DFT results

Compound & Space group & Theory & Result \\
\hline
N3 Ta1 Zr1 & Pnma, no. 62 & DFT-HSE06 & calculated least direct gap 0.47 eV; calculated band gap with spin-orbit coupling 0.48 eV; calculated least direct gap with spin-orbit coupling 0.48 eV \\
Br10 O1 Rb3 Re2 & I4/mmm, no. 139 & r2SCAN+rVV10 & calculated least direct gap 0.28 eV; calculated band gap with spin-orbit coupling 0.17 eV \\
Cd2 Mn1 O6 Pa1 & P1̄, no. 2 & DFT-HSE06 & calculated least direct gap 3.30 eV; calculated band gap with spin-orbit coupling 3.09 eV \\
Cu1 In1 La2 Se4 & Cmcm, no. 63 & DFT-HSE06 & calculated least direct gap 1.55 eV; calculated band gap with spin-orbit coupling 1.35 eV \\